First-principles data

DD-PBE0 on HSE06 geometries gives the complex formed by a hydrogen interstitial and a titanium-on-aluminum substitution in wurtzite aluminum nitride (charge +1, spin 1/2, about Cs symmetry, nucleus: Al with 4 N at 1.87 to 1.89 Å, 3.16 Å from the atom with the most spin, mean of 2 alike) (remark: this charge is never the stable one; the isotropic part lacks core polarization) an isotropic ²⁷Al hyperfine coupling a of 12.1 MHz and an axial ²⁷Al hyperfine coupling b (A∥ = a + 2b) of 1.04 MHz.